Q: What does r2SCAN+D3(BJ) give for CdZn3Se4 (R3m)?
A: The V/N is 24 Å³ per atom.

Q: What does DFT (LDA) give for tetragonal CuYOTe (P4/nmm) (in the unit cell of LaCuOTe)?
A: The calculated bandgap energy is 1.2 eV.

Task: estimate the DFT-PBEsol result for tetragonal ZnVSc2N (P4/mmm).
Answer: compression modulus 132 GPa

Task: estimate the DFT-PBEsol result for tetragonal Cd2GeSiAs4 (I-4) (external pressure of 1.5 GPa).
Answer: V/N 24 Å³ per atom